{"formula": "Sc2InN3", "sg": "P-3m1", "case": "+2% uniaxial strain along [0001], other dimensions held", "xc": "PBEsol", "direction-averaged hole mass mh (harmonic mean) [m0]": 0.411, "strain energy per atom [meV atom⁻¹]": 5.542, "σ (uniaxial, tension positive) [GPa]": 7.484}